Q: What does r2SCAN meta-GGA give for a Ga atom (bonded to 4 O at 1.79 to 1.94 Å) (the lower in coupling of 2 such) in amorphous Ga-Zn oxide (Ga:Zn = 1:5) (defect-free, quenched sample 2) (remark: such values missed their lab check; a learned potential made the glass)?
A: The gallium-71 quadrupolar coupling C_Q is -22.6 MHz and the EFG tensor asymmetry is 0.63.

Task: estimate the r2SCAN meta-GGA result for a Ga atom (bonded to 4 O; 3.71 Å from the defect) at interstitial H (charge -1; as H on metal; nearest metals In at 1.7 Å, Ga at 2.7 Å, Zn at 3.0 Å, Zn at 3.3 Å and Ga at 3.5 Å) in amorphous InGaZnO4 with a low mass density of 5.24 g cm⁻³ (remark: such values missed their lab check; a learned potential made the glass; usually not the lowest form at this charge).
Answer: gallium-71 quadrupolar coupling C_Q -12.8 MHz and EFG tensor asymmetry 0.78

Task: estimate the HSE06 on r2SCAN geometries result for a Ga atom (bonded to 4 O; 3.58 Å from the defect) at an O vacancy holding two H (charge 0; as two H on metals; the missing O was bonded to 1 Ga and 3 Zn; nearest metals Zn at 1.7 Å, Zn at 1.9 Å, Zn at 1.9 Å, Ga at 2.4 Å and In at 3.5 Å) in a-InGaZnO (In:Ga:Zn = 1:2:1) (remark: such values missed their lab check; a learned potential made the glass; includes a lasting rearrangement of the glass).
Answer: gallium-71 quadrupolar coupling C_Q 16.0 MHz

Task: estimate the LAK on r2SCAN geometries result for a Ga atom (bonded to 4 O at 1.83 to 1.90 Å) in a-InGaZnO (In:Ga:Zn = 2:2:1) (quenched structure 8, no defects) (remark: such values missed their lab check; a learned potential made the glass).
Answer: gallium-71 quadrupolar coupling C_Q -13.2 MHz

Task: estimate the LAK on r2SCAN geometries result for a Ga atom (bonded to 4 O at 1.85 to 1.90 Å) in a-InGaZnO (In:Ga:Zn = 3:2:1) (quenched structure 2, no defects) (remark: such values missed their lab check; a learned potential made the glass).
Answer: gallium-71 quadrupolar coupling C_Q 10.7 MHz

Q: What does LAK on r2SCAN geometries give for a Ga atom (bonded to 4 O; 2.94 Å from the defect) at an O vacancy (charge +2; the missing O was bonded to 2 In, 1 Ga and 1 Zn; nearest metals In at 2.3 Å, In at 2.3 Å, Zn at 2.5 Å, Ga at 2.9 Å and In at 3.3 Å) in amorphous In-Ga-Zn oxide (In:Ga:Zn = 5:1:3) (remark: such values missed their lab check; a learned potential made the glass; the structure isn't a minimum in HSE06; includes a lasting rearrangement of the glass; the sign means little, as η is near 1)?
A: The gallium-71 quadrupolar coupling C_Q is 21.9 MHz.

Task: estimate the HSE06 on r2SCAN geometries result for a Ga atom (bonded to 4 O; 3.20 Å from the defect) at an O vacancy (charge 0; the missing O was bonded to 1 In, 2 Ga and 1 Zn; nearest metals Ga at 1.7 Å, Ga at 1.7 Å, Zn at 1.8 Å, In at 2.7 Å and Ga at 3.2 Å) in a-InGaZnO (In:Ga:Zn = 1:3:6) (remark: such values missed their lab check; a learned potential made the glass).
Answer: gallium-71 quadrupolar coupling C_Q 8.8 MHz

Task: estimate the LAK on r2SCAN geometries result for a Ga atom (bonded to 4 O and 1 H; to 4 O without the defect; 1.78 Å from the defect) at an O vacancy holding two H (charge +2; as one H on metal and a hydroxyl; the missing O was bonded to 2 Ga and 1 Zn; nearest metals Ga at 1.8 Å, Ga at 1.9 Å, Zn at 2.1 Å, Ga at 2.5 Å and Ga at 3.7 Å) in a-InGaZnO (In:Ga:Zn = 2:1:1) (remark: such values missed their lab check; a learned potential made the glass).
Answer: gallium-71 quadrupolar coupling C_Q 18.0 MHz